crystal; space group; system; functional; remark; result
RuSi (ruthenium monosilicide); Pm-3m, No. 221; stretched along [210], otherwise unconstrained; r²SCAN; past the first instability in r2SCAN; "transverse strain (along [001], at 7.5% tensile strain) -0.7 %; transverse strain (along [001], at 10% tensile strain) -0.9 %; transverse strain (along [001], at 12.5% tensile strain) -1.2 %; transverse strain (along [001], at 15% tensile strain) -1.5 %; transverse strain (along [001], at 17.5% tensile strain) -1.9 %; transverse strain (along [001], at 20% tensile strain) -2.1 %"
diamond-cubic germanium; Fd-3m, No. 227; substitutional Cd (Cd_Ge), at the measured lattice, charge 0, spin 1, about C3v symmetry, nucleus: Ge with 4 Ge at 2.45 Å, 6.12 Å from the atom with the most spin, mean of 6 alike; r2SCAN on HSE06 geometries; "probably depends on the cell's size; sensitive to the k-mesh"; net spin on the atom (in its Voronoi cell) 0.018 electrons
alpha-aluminium oxide; R-3c, No. 167; Hf–Y defect pair (Hf_Al–Y_Al), lowest-energy structure taken separately for each charge; DD-r2SCAN; not checked against measurements; "lowest principal value of the elastic dipole (positive if it expands the crystal) (charge +1, Fermi level at the valence band top) 33.4 eV; middle principal value of the elastic dipole (positive if it expands the crystal) (charge +1, Fermi level at the valence band top) 43.0 eV; highest principal value of the elastic dipole (positive if it expands the crystal) (charge +1, Fermi level at the valence band top) 43.0 eV"
amorphous 2:1:2 indium-gallium-zinc oxide; -; O atom (bonded to 2 In and 2 Zn at 1.97 to 2.30 Å), sample 5, generated by quenching, no defect introduced; HSE06 on r2SCAN geometries; "such values missed their lab check; a learned potential made the glass"; quadrupole coupling C_Q of ¹⁷O -1.64 MHz
amorphous In-Ga-Zn oxide (In:Ga:Zn = 3:2:1); -; "In atom (bonded to 6 O; 3.82 Å from the defect) at an O vacancy (charge +2; the missing O was bonded to 3 In and 1 Zn; nearest metals In at 2.3 Å, In at 2.3 Å, Zn at 2.5 Å, In at 2.5 Å and Ga at 3.4 Å)"; r²SCAN; "such values missed their lab check, which had only other elements; a learned potential made the glass; includes a lasting rearrangement of the glass"; "quadrupole coupling C_Q of ¹¹⁵In -104 MHz; field-gradient asymmetry η 0.52"
TaC; Fm-3m; Be migration by the interstitial mechanism; r²SCAN; -; "Bader charge of Be (in the lowest state) 1.57 e; magnetic moment of Be (in the lowest state) 0 μB; relaxation volume (in the lowest state) 8.3 Å³; shortest Be-C distance (in the lowest state) 1.83 Å; shortest Be-Ta distance (in the lowest state) 2.22 Å"
O-site F in amorphous In-Ga mixed oxide ([In]:[Ga] = 2:1); -; site-averaged value; HSE06 (relaxed in HSE06) + transition-state theory with r2SCAN prefactors; "a learned potential made the glass; not checked against measurements; a lower hop is often missed; one hop doesn't show how mobile it is"; "log10 of the lowest-barrier hop's rate per second (charge +1, F moves to another place, at 100 °C) -5.8; log10 of the lowest-barrier hop's rate per second (charge +1, F moves to another place, at 250 °C) -0.3; log10 of the lowest-barrier hop's rate per second (charge +1, F moves to another place, at 400 °C) 2.7"
hydroxylated m-HfO2(-111) surface (OH coverage: 2.3 nm⁻² terminal, 2.3 nm⁻² bridging); -; "band of the rock of CH2 bonded to two C (mixed with the rock of CH3 bonded to C; one mode per cell) at the reacting site after the step O-H* + Ru(EtCp)(dmpd) → O-Ru(EtCp)* + Hdmpd (dmpd = 2,4-dimethylpentadienyl), A_cell = 1.3 nm²"; r2SCAN+rVV10; "not checked against measurements; the product may have lower forms"; infrared intensity (per cell, field normal to the surface) 1.1 km/mol
4H-silicon carbide; -; Si–vacancy defect pair (Si_C–Va_C), kk configuration on C sites, total magnetic moment 0 μ_B for q = +2 and 1 μ_B for q = +1; r²SCAN; -; "mass-weighted displacement ΔQ between the charge states (+2/+1) 1.67 amu^½ Å; largest displacement of an atom between the charge states (+2/+1) 0.21 Å"
amorphous 3:1:1 indium-gallium-zinc oxide; -; "In atom (bonded to 6 O; 3.11 Å from the defect) at an O vacancy holding two H (charge +2; as one H on metal and a hydroxyl; the missing O was bonded to 3 In and 1 Zn; nearest metals In at 2.1 Å, In at 2.2 Å, Zn at 2.7 Å, In at 2.7 Å and Zn at 2.9 Å)"; r²SCAN; "such values missed their lab check, which had only other elements; a learned potential made the glass"; "quadrupole coupling C_Q of ¹¹⁵In -140 MHz; field-gradient asymmetry η 0.89"
bare GaN(10-10); -; "surface Ga atom (bonded to 3 N, and to W of the adsorbate; 0.1 Å above the adsorbate-free surface's top heavy atom) beside reacted W(CO)6 (split into C6O5W (on Ga and N) and O (on Ga)), coverage 1.01 per nm²"; r2SCAN on r2SCAN+rVV10 geometries; other products may be lower; "Bader charge of Ga (ground state) 1.44 e; Bader charge of Ga (with the core hole, counting its charge) 1.55 e"
amorphous 10:1:1 indium-gallium-zinc oxide; -; "In atom (bonded to 5 O; 3.32 Å from the defect) at interstitial H (charge -1; as H on metal; nearest metals Ga at 1.6 Å, In at 2.9 Å, In at 3.1 Å, Zn at 3.2 Å and In at 3.3 Å)"; HSE06 on r2SCAN geometries; "such values missed their lab check, which had only other elements; a learned potential made the glass; the structure isn't a minimum in HSE06; usually not the lowest form at this charge"; quadrupole coupling C_Q of ¹¹⁵In 321 MHz